tetragonal ordered ZrIn₀.₅Al₀.₅ in I4̄m2, substitutional Cd on the In site, 11.1% Cd doping by r2SCAN+D3(BJ) => density of electronic states g(E) within roughly 0.4 eV on either side of the Fermi level 0.608 states/eV per atom
tetragonal TiAuIn₂ intermetallic in P4/mmm, substitutional Al on the In site, 1 in every 16 substituted by HISS => density of electronic states g(E) within roughly 0.4 eV on either side of the Fermi level 0.444 states/eV per atom
tetragonal Ag₃SiTe₄ in I4̄2m, substitutional I on the Te site, 1 in every 16 substituted by r²SCAN => density of electronic states g(E) within roughly 0.4 eV on either side of the Fermi level 0.455 states/eV per atom
orthorhombic Ni₇Cu₅ intermetallic in Pmm2, substitutional Al on the Ni site (site 3 of 5), 1 in every 21 substituted by HSE12s (remark: doubtful: the run may have ended in a false, metastable or unconverged electronic or spin state) => density of electronic states g(E) within roughly 0.4 eV on either side of the Fermi level 0.227 states/eV per atom, spin polarization ratio near the Fermi energy -8.88 %, M_tot per cell 19.06 μB, largest on-site spin moment 1.035 μB
rhombohedral Cr₂MoVO₆ (chromium molybdenum vanadium oxide) in R3 by LDA => density of electronic states g(E) within roughly 0.4 eV on either side of the Fermi level 0.470 states/eV per atom, spin polarization ratio near the Fermi energy -45.53 %, largest on-site spin moment 1.785 μB
cubic Mn₂CoGa intermetallic in F4̄3m, substitutional Ge on the Co site, 1 in every 8 substituted by GGA-PBEsol (remark: doubtful) => density of electronic states g(E) within roughly 0.4 eV on either side of the Fermi level 0.715 states/eV per atom, spin polarization ratio near the Fermi energy 30.66 %, M_tot per cell 15.88 μB, largest on-site spin moment 2.638 μB
orthorhombic BiCoO₃ (bismuth cobalt oxide) in Pnma by r²SCAN => density of electronic states g(E) within roughly 0.4 eV on either side of the Fermi level 0.168 states/eV per atom
triclinic ordered PtS₀.₂₅Se₁.₅Te₀.₂₅ in P1 by r²SCAN => density of electronic states g(E) within roughly 0.4 eV on either side of the Fermi level 0.224 states/eV per atom
monoclinic Sc₃Au₂Al₄ intermetallic in C2/m by HISS+SOC => density of electronic states g(E) within roughly 0.4 eV on either side of the Fermi level 0.404 states/eV per atom
LaPt6Ge3Si in P-6m2 by TM => density of electronic states g(E) within roughly 0.4 eV on either side of the Fermi level 0.406 states/eV per atom
Ca3HfPd4 in P4/mmm, neutral C interstitial, 32-atom cell by OFR2 => density of electronic states g(E) within roughly 0.4 eV on either side of the Fermi level 0.472 states/eV per atom
ZrPd2Sn in Fm-3m by mBEEF => density of electronic states g(E) within roughly 0.4 eV on either side of the Fermi level 0.433 states/eV per atom
PdCr2Te4 in I41/amd, Mn substituting for Cr, 1 in 8 by r²SCAN => density of electronic states g(E) within roughly 0.4 eV on either side of the Fermi level 0.473 states/eV per atom, spin polarization ratio near the Fermi energy -3.47 %, M_tot per cell 22.59 μB, largest on-site spin moment 3.798 μB
Mn8Si in I4/mmm by GGA-PBEsol => density of electronic states g(E) within roughly 0.4 eV on either side of the Fermi level 1.252 states/eV per atom
Mg6CoSn2 in P-62m, Al substituting for Mg (13-fold site), 1 in 18 by r²SCAN => density of electronic states g(E) within roughly 0.4 eV on either side of the Fermi level 0.404 states/eV per atom
trigonal Pd₇Cu₄Ga intermetallic in P3̄m1, substitutional Rh on the Pd site (next to 6 Cu and 8 Pd), 1 in every 21 substituted by r²SCAN (remark: doubtful: the average over energy may be far from the value at the Fermi level itself, and can even change the other way) => density of electronic states g(E) within roughly 0.4 eV on either side of the Fermi level 0.676 states/eV per atom